Computed values

Within r2SCAN meta-GGA, a (010) slab of Ca<sub>2</sub>AlSi (around 11 Å in thickness, indices relative to the ordered structure's axes, outermost Ca exchanged for Li) is found to have a computed VBM–CBM gap of 0.00 eV.

Within r2SCAN+SOC, Cl<sub>Se</sub> in BaAg<sub>2</sub>SnS<sub>3</sub>Se (space group #1) (site fraction 1/4) is found to have a computed widest gap in the density of states around E<sub>F</sub> of 0.737 eV and a computed E<sub>gap</sub> (HOMO-LUMO) of 0.000 eV.

Within PET-OMat-S (machine-learned potential), VMoNi<sub>12</sub>InGa (space group #107) is found to have a cell volume per atom of 11.8 Å3/atom.

Within HISS, a neutral Rh vacancy in CrRh2Se4 (space group P-1) (28-atom cell) is found to have a net spin magnetisation per cell of 1 μB and a maximum site-projected spin moment of 3.498 μB.

Cu<sub>Sn</sub> in columbite-type SnO<sub>2</sub> (site fraction 1/16) was studied in r2SCAN+rVV10 (remark: doubtful: it includes the strain energy of another functional's geometry), where its substitution energy equals 6.30 eV.

Sn<sub>Cu</sub> in chalcopyrite CuAlTe<sub>2</sub> (site fraction 1/10) was studied in PET-MAD-S 1.6 (machine-learned potential), where its substitution energy equals 1.66 eV.

Mo substituting for W in WTi2SiC4 (space group P3m1) (1 in 4) was studied in MS-B86bl (remark: doubtful: it includes the strain energy of another functional's geometry), where its substitution energy equals -0.14 eV.

BaAu<sub>2</sub>VSe<sub>4</sub> (space group #23) was studied in SevenNet-l3i5 (machine-learned potential), where its cell volume per atom equals 28.3 Å3/atom.

Within r2SCAN+rVV10, a (10-10) slab of Sn<sub>2</sub>NiF<sub>6</sub> (space group #147) (5.1 Å thick layer) is found to have a magnetic moment of 0.22 μ_B/atom.

Within r2SCAN meta-GGA, the (100) surface of LaRhGeO (space group P4/nmm) (10.3 Å film) is found to have a computed VBM–CBM gap of 0.00 eV.

Ge substituting for S (site 1 of 2) in 4H-ZnS (space group P63mc) (1 in 16) was studied in DFT (PBEsol) (remark: doubtful: the moment doesn't fit the electron count, so bands are partly filled on this k-mesh), where its computed widest gap in the density of states around E<sub>F</sub> equals 0.609 eV and its computed E<sub>gap</sub> (HOMO-LUMO) equals 0.000 eV. In the lab, undoped ZnS (4H, P63mc) shows a band gap of 3.85 eV.

Gd<sub>Ba</sub> in cubic BaSnO<sub>3</sub> (25% Gd doping) was studied in TASK (remark: doubtful), where its net spin magnetisation per cell equals 7.155 μB and its maximum site-projected spin moment equals 6.766 μB.

Within HSE06 hybrid DFT, a (11-20) slab of La<sub>2</sub>NiCuO<sub>6</sub> (space group #148) (5.4 Å thick layer) is found to have a maximum site-projected spin moment of 0.941 μB.

A sheet of SrGe2I6 (space group C2/m) (1 layer) was studied in rev-vdW-DF2, where its conduction band minimum below the vacuum level equals 3.93 eV.

Within r2SCAN meta-GGA, Co<sub>2</sub>Hf<sub>3</sub>Si<sub>4</sub> (space group #12) is found to have a cell volume per atom of 14.8 Å3/atom.

A (100) slab of RbAgO<sub>2</sub> (space group #15) (13.1 Å thick layer) was studied in DFT (PBEsol), where its surface energy σ equals 0.41 J m-2.

ScAlTe3 (space group R-3) was studied in DFT (PBEsol), where its G<sub>VRH</sub> equals 22.98 GPa, its Young's modulus (Voigt–Reuss–Hill average) equals 57.96 GPa, its single-crystal elastic constant C11 equals 70.64 GPa, its single-crystal elastic constant C12 equals 23.07 GPa, its single-crystal elastic constant C13 equals 25.68 GPa and its single-crystal elastic constant C33 equals 73.78 GPa.

Within r2SCAN+rVV10, Fe<sub>Si</sub> in stannite Cu<sub>2</sub>ZnSiTe<sub>4</sub> (space group #121) (site fraction 1/4) is found to have a net spin magnetisation per cell of 4 μB and a maximum site-projected spin moment of 3.491 μB.

Within DFT (PBEsol), In<sub>2</sub>AsPS<sub>6</sub> (space group #44) is found to have a formation energy per atom of -0.15 eV atom⁻¹.

Within HISS, a (010) slab of VPd<sub>5</sub> (space group #65) (17.1 Å thick layer) is found to have a computed VBM–CBM gap of 0.00 eV.

S<sub>Se</sub> in Hf<sub>4</sub>AlC<sub>2</sub>Se (space group #187) (site fraction 1/4) was studied in HSE06 hybrid DFT, where its D(E) averaged from about 0.4 eV below to about 0.4 eV above E<sub>F</sub> equals 0.189 states/eV per atom.

Within r2SCAN+D3(BJ)-ATM, Hg substituting for B (site 1 of 2) in InAl3B2As6 (space group P1) (1 in 4) (remark: doubtful: a reported test of magnetic order or of stability may not show what is said of it) is found to have a substitution energy of -0.68 eV.

Neutral V<sub>Ir</sub> (site 1 of 2) in NbWIr<sub>6</sub> (space group #187) (24-site supercell) was studied in SG4, where its D(E) averaged from about 0.4 eV below to about 0.4 eV above E<sub>F</sub> equals 0.499 states/eV per atom.

Within HSE06 hybrid DFT, the (110) surface of Mn4Co3Ni (space group P4/mmm) (8.0 Å film) (remark: doubtful) is found to have a spin polarisation near the Fermi level of -0.42 %.

Within HSEsol+SOC, a (010) slab of Pb<sub>3</sub>Zn<sub>2</sub>S<sub>5</sub> (space group #12) (6.1 Å thick layer) is found to have a conduction band minimum below the vacuum level of 4.36 eV.

Si<sub>Al</sub> (10-fold site) in NiAl<sub>2</sub> (space group #139) (site fraction 1/20) was studied in PBEsol+DMFT, where its largest persistent d-electron local moment in the paramagnet equals 0.035 μB and its maximum equal-time d-shell moment equals 0.938 μB.

Te<sub>Se</sub> (6-fold site) in Nb<sub>3</sub>Se<sub>4</sub> (space group #176) (site fraction 1/24) was studied in r2SCAN meta-GGA, where its a-axis lattice constant equals 10.16 Å, its unit cell dimension c equals 3.497 Å, its average distance from the impurity site to the 6 nearest atoms equals 2.831 Å and its relative variation of the volume per atom equals 1.372 %.

Ir2Co3Ag (space group P3m1) was studied in PBEsol+DMFT, where its largest persistent d-electron local moment in the paramagnet equals 0.805 μB, its maximum equal-time d-shell moment equals 1.639 μB and its quasiparticle mass renormalization equals 2.064.

Within r2SCAN+SOC, neutral Sc<sub>Rh</sub> (next to 6 Ga, 6 Rh and 2 Sc) in ScRh<sub>4</sub>Ga<sub>3</sub> (space group #47) (32-atom simulation cell, with respect to the elemental phases) (remark: doubtful: it includes the strain energy of another functional's geometry) is found to have an E<sub>f</sub> of 1.45 eV.

Cd<sub>Pd</sub> in Au<sub>2</sub>PdSn (space group #119) (site fraction 1/8) was studied in HSE06 hybrid DFT, where its substitution energy equals 0.63 eV.

Ag<sub>Ni</sub> (9-fold site) in GdNiZn (space group #157) (site fraction 1/9) was studied in DFT (PBEsol), where its substitution energy equals 0.46 eV.

CaCu<sub>8</sub>As<sub>4</sub> (space group #87) was studied in DFT (PBEsol) (remark: doubtful: it relaxed to a cell whose proportions differ from the given one's by over 8%), where its D(E) averaged from about 0.4 eV below to about 0.4 eV above E<sub>F</sub> equals 0.312 states/eV per atom.